Calculations on CaTe (space group F-43m) with r2SCAN yield a net magnetic moment μ of 0.00 μ_B/atom.

With r2SCAN0, we obtain for S12A7 (space group P1) a net magnetic moment μ of 0.00 μ_B/atom.

Calculations on gallium niobium iodide (GaNbI8) (space group C2/m) with r2SCAN+U yield a net magnetic moment μ of 0.00 μ_B/atom.

Calculations on ZrSn2 intermetallic (space group Fddd) with vdW-DF-cx yield a net magnetic moment μ of 0.00 μ_B/atom.

Calculations on Rh4Sn3As (space group Pm) with r2SCAN yield a net magnetic moment μ of 0.00 μ_B/atom.

With r2SCAN+rVV10, we obtain for ThSbN (space group C2/m) a net magnetic moment μ of 0.00 μ_B/atom.

Calculations on lanthanum zirconate (space group Fd-3m) with r2SCAN yield a net magnetic moment μ of 0.00 μ_B/atom.

Calculations on scandium selenide (Sc3Se4) (space group Cmmm) with r2SCAN yield a net magnetic moment μ of 0.00 μ_B/atom.

Calculations on silver cadmium indium sulfide (AgCdInS3) (space group Cm) with HSE06 yield a net magnetic moment μ of 0.00 μ_B/atom.

Calculations on antifluorite lithium oxide with r2SCAN0 yield a net magnetic moment μ of 0.00 μ_B/atom.

Calculations on nickel selenide (Ni5Se8) (space group F-43m) with r2SCAN+rVV10 yield a net magnetic moment μ of 0.00 μ_B/atom.

Calculations on palladium aluminum silicide (PdAl4Si) (space group R-3m) with r2SCAN yield a net magnetic moment μ of 0.00 μ_B/atom.

With r2SCAN, we obtain for gold scandium oxide (AuScO2) (space group P6_3/mmc) a net magnetic moment μ of 0.00 μ_B/atom.

Calculations on MgNbFe4 intermetallic (space group F-43m) with r2SCAN yield a net magnetic moment μ of 1.19 μ_B/atom.

Calculations on Sm3Ge2Si2 (space group Immm) with r2SCAN (remark: 4f moments left out) yield a net magnetic moment μ of 0.00 μ_B/atom.

With r2SCAN, we obtain for Sr3Ta4O12 (space group Im-3) a net magnetic moment μ of 0.00 μ_B/atom.